Cr5Pd2V (P-4m2, No. 115); RPA@r2SCAN (remark: doubtful: it includes the strain energy of another functional's geometry); energy of mixing from V3Pd and Cr3Pd in the Pm-3n structure: -4.565 meV/atom
Cr3Pd2V3 (R32, No. 155); rev-vdW-DF2 (remark: doubtful); energy of mixing from V3Pd and Cr3Pd in the Pm-3n structure: -7.665 meV/atom